Calculated properties

Task: estimate the HSE06+D3 result for Tl2S (space group P63/mmc).
Answer: net magnetic moment μ 0.00 μ_B/atom

Task: estimate the DFT-r2SCAN result for ScVC2 (space group No. 166).
Answer: V/N 10.4 Å^3/atom

Q: What does the bands' velocities (r2SCAN, with PBEsol's spin-orbit correction) give for Hf2BAs (space group No. 194) (spin-orbit: if heavy)?
A: The r2SCAN plasma frequency is 3.88 eV.

Task: estimate the DFT-PBEsol result for LiCu2Si (space group No. 225).
Answer: net magnetic moment μ 0.00 μ_B/atom

Q: What does r2SCAN+U give for Ba8Sr2Mg2Ga2OsTa2W3O30 (space group No. 71)?
A: The modulus of elasticity in shear is 87 GPa and the Young's modulus of elasticity is 220 GPa.

Q: What does DFT-HSE06 give for TiWRu4ZnSn (space group P4/mmm)?
A: The net magnetic moment μ is 0.00 μ_B/atom.

Q: What does r2SCAN+U, with HSE06's ε∞ give for Y2AlMoO6 (space group No. 14)?
A: The highest phonon frequency at Γ with the non-analytical term correction is 722 cm-1.

Q: What does DFT-r2SCAN give for Ca6Ti3Ta5N14 (space group No. 164)?
A: The smallest eigenvalue of the plasma frequency tensor is 1.01 eV, the intermediate-to-maximum principal plasma frequency ratio is 1, the solar absorptance αs (flat surface) is 56 %, the daylight transmittance at a film thickness of 200 nm is 9 %, the Q_LSP (−ε′/ε″) at 555 nm is 0.00 and the reflectivity at 555 nm is 21 %.

Task: estimate the DFT-r2SCAN result for Be4TeO7 (space group No. 186).
Answer: net magnetic moment μ 0.00 μ_B/atom

Task: estimate the HSE06+D3 result for GeSbSe (space group No. 52).
Answer: calculated minimum direct band gap 1.75 eV, D_calc 5.44 g/cc and energy relative to competing phases 59 meV atom⁻¹

Q: What does r2SCAN+U give for rhodium vanadate (space group No. 13)?
A: The V/N is 9.9 Å^3/atom.

Task: estimate the DFT-r2SCAN result for a (130)-oriented surface of ThSb2O7 (space group No. 74) (remark: may be polar).
Answer: specific surface energy 1.49 J/m2

Task: estimate the DFT-r2SCAN result for SnGe2Si5 (space group R-3m).
Answer: net magnetic moment μ 0.00 μ_B/atom

Q: What does DFT-PBEsol give for a (110)-oriented surface of PaSi3 (space group No. 221)?
A: The E_vac − EF is 4.12 eV.

Task: estimate the DFT-PBEsol result for Zr8Ta3SbO26 (space group No. 30).
Answer: net magnetic moment μ 0.00 μ_B/atom

Task: estimate the DFT-r2SCAN result for a (105)-oriented surface of Ta2W3Si10 (space group No. 139).
Answer: E_vac − EF 5.06 eV